Calculated properties

## Pd5La (21-31) (P6/mmm)
r²SCAN results
work function φ: 4.27 eV

## Pb2Zr6O (100) (P4/mnc)
r²SCAN results
work function φ: 3.35 eV

## Zr2ScN2 (105) (Immm)
r²SCAN results
work function φ: 2.81 eV

## ZnBa6Li2 (100) (Fmmm)
LDA results
work function φ: 2.67 eV

## CaPd3Si2 (C2/m), (201) surface
r²SCAN results
work function φ: 3.02 eV

## W2NbB4 (017) (Immm)
r²SCAN results
work function φ: 4.40 eV

## Sc3IrO (Cmcm), (130) surface
r²SCAN results
work function φ: 3.59 eV

## GaV5C2 (011) (Immm)
r²SCAN results
work function φ: 3.94 eV

## A15 AuTa3 (211)
r²SCAN results
work function φ: 4.13 eV

## RuTm2 (211) (I4/mcm)
r²SCAN results
work function φ: 2.72 eV

## ZrMg2Sc3 (110) (P4/mmm)
r²SCAN results
work function φ: 3.41 eV

## Sn4NaTe5 (010) (Immm)
r2SCAN+rVV10 results
work function φ: 4.51 eV